Computed values

YAlO3 (Pnma); r2SCAN meta-GGA; electron effective mass: 1.82 m0
CdZnTiSe4 (I-4); HSE06 hybrid DFT (remark: doubtful); electron effective mass: 0.64 m0
Cd1 Na1 P1 S4 (I-4); TPSS; electron effective mass: 0.46 m0
C9H7N5 (P-1), under an applied pressure of 4.5 GPa; r2SCAN+D3(BJ); electron effective mass: 2.65 m0
C16H4Cl4N4 (P-1); SG4 (remark: doubtful); electron effective mass: 3.66 m0
O3 Pb1 Zn2 (Immm); HSE06 hybrid DFT; electron effective mass: 0.81 m0
monoclinic Y2O3, under an applied pressure of 20 GPa; r2SCAN meta-GGA (remark: doubtful); electron effective mass: 1.36 m0
Cs2CuRhF6 (Fm-3m); WC; electron effective mass: 1.27 m0
Br (Cmce); r2SCAN+D3(BJ) (remark: doubtful); electron effective mass: 1.42 m0
O6 Y2 Zn3 (R3m); r2SCAN meta-GGA; electron effective mass: 0.33 m0
C9H5N (P-1), under an applied pressure of 1 GPa; r2SCAN+D4 (remark: doubtful); electron effective mass: 2.40 m0
ordered Hf0.75Zr0.25O2 (Cmmm); r2SCAN meta-GGA (remark: doubtful); electron effective mass: 1.00 m0
trirutile MgTa2O6, +3% [110] uniaxial strain; r2SCAN meta-GGA; electron effective mass: 1.75 m0
Pd3 S8 V2 (P-3m1); HSE06+D3(BJ); electron effective mass: 0.83 m0
C14H24Sn2 (C2/m), at the lattice parameters of C14H24Ge2; HSE06+D3 (remark: doubtful); electron effective mass: 1.91 m0
Ag1 Ga1 P2 Se6 (P-31c); r2SCAN+D3(BJ); electron effective mass: 0.22 m0
Na2 Se4 Sn1 Zn1 (I-42m), under an applied pressure of 4 GPa; HSE06 hybrid DFT; electron effective mass: 0.42 m0
C2H6Zn (P2_1/c); r2SCAN+D3(BJ); electron effective mass: 0.83 m0
m-ZrO2, +6.75% shear, axes [100] and [010]; HLE17 (remark: doubtful); electron effective mass: 2.36 m0
monoclinic benzene (C6H6) (P2_1/c), -1.5% equibiaxial strain in (001); HSE06+D3; electron effective mass: 1.44 m0
Li7 Nb1 O6 (R3), -1% equibiaxial strain in (11-20); DFT (PBEsol) (remark: doubtful); electron effective mass: 2.52 m0
In2 O3 (C2/m), +3% equibiaxial strain in (001); r2SCAN meta-GGA; electron effective mass: 0.17 m0; vs experiment: unstrained In2 O3 (Ia-3): electron mass 0.3 m_e (density-of-states)
ordered CuI0.75Cl0.25 (P-43m); GLLB-SC; electron effective mass: 0.21 m0
F6 Mn1 Ti1 (P-1), -1% equibiaxial strain in (010); r2SCAN meta-GGA (remark: doubtful); electron effective mass: 5.52 m0